Computed values

At the r²SCAN level, the v_Te^0 defect in 2H-molybdenum(IV) telluride shows a change in net magnetic moment per vacancy of 0.00 μB.
At the r²SCAN level, the v_O^0 defect in Ag7Nb8O24 (R3) shows a change in net magnetic moment per vacancy of 0.00 μB.
At the r²SCAN level, the v_Cd^0 defect in BaCd4Al12Te3Se6S12 (Fmm2) shows a change in net magnetic moment per vacancy of 0.00 μB.
At the r2SCAN+rVV10 level, the v_Se^0 defect in LiSr3AlSb2Se2 (P21/c) shows a change in net magnetic moment per vacancy of 0.00 μB.